formula, space group, functional, remark, result
Y11Mg9Pd4, Cmmm, DFT-r2SCAN, -, Y 4d electron count per atom (filled states) 2.3; band center ε_4d − EF of occupied Y states -1.43 eV; Pd 4d electron count per atom (filled states) 9.3; band center ε_4d − EF of occupied Pd states -3.55 eV
SrMgAuZn2, Imm2, DFT-r2SCAN, -, "plasma frequency 5.88 eV; vF,rms 7.61 ×10⁵ m/s; resistivity–mean free path product (ρλ) 11.5 ×10⁻¹⁶ Ω m²; lowest Drude plasma frequency 5.56 eV; maximum plasma frequency 6.11 eV; ρλ along the most favorable axis 10.2 ×10⁻¹⁶ Ω m²"
Mg3Ni2Ga2, Pbcm, DFT-r2SCAN, -, heat of formation -0.30 eV/atom
Ni3AsSe, Pmc21, DFT-r2SCAN, -, unscreened free-carrier plasma energy ħω_p 3.34 eV; smallest principal Drude plasma energy ħω_p 2.35 eV; lowest-energy plasmon 19.73 eV; plasmonic figure of merit −ε′/ε″ at 633 nm 0.22; absorptance averaged over the solar spectrum in the opaque limit 41 %; daylight transmittance of a 10 nm film 28 %
AgNbF6, P42/mcm, DFT-r2SCAN, -, second-order elastic constant C11 54.6 GPa; second-order elastic constant C12 38.0 GPa; second-order elastic constant C13 32.4 GPa; second-order elastic constant C33 52.0 GPa; second-order elastic constant C44 1.0 GPa; second-order elastic constant C66 8.2 GPa
NbBe2, Fd-3m, DFT-r2SCAN, "metallic, and in good metals electrons carry most of the heat", K/μ 1.45; longitudinal sound velocity vL 7.60 km/s; shear wave velocity 4.55 km/s; average elastic wave velocity vm 5.04 km/s; Debye temperature (ΘD) 662 K; minimum lattice contribution to the thermal conductivity 1.8 W/(m·K)
Ti2NiIr2AgAl2, P-4m2, DFT-r2SCAN, -, Ag 4d electron count per atom (filled states) 9.7; band center ε_4d − EF of occupied Ag states -6.08 eV; Al 3p electron count per atom (filled states) 2.6; band center ε_3p − EF of occupied Al states -4.04 eV
CsLa3CCl6, C2/m, r2SCAN+rVV10, -, volume per atom 29.5 Å³/atom